{"compound": "additional indium atom in the amorphous Ta50N32O18 matrix", "system": "geometry-optimized from the largest cavities, site average", "method": "r2SCAN", "remark": "a learned potential made the glass", "Bader charge of In at the saddle point of the lowest-barrier hop [e]": 0.99, "V_Bader(In) at the lowest-barrier saddle point [Å³]": 16.2, "magnetic moment on In at the transition state for the lowest-energy-barrier hop [μ_B]": 0, "NN distance of In (saddle point, lowest-barrier hop) [Å]": 2.09}
{"compound": "additional indium atom in the amorphous LaAlO3 matrix", "system": "charge state 0, ground-state site in each structural model, averaged over models", "method": "r2SCAN", "remark": "a learned potential made the glass; charge or spin leaves the guest in some cells", "In Bader charge [e]": 0.51, "total magnetic moment [μ_B]": 1}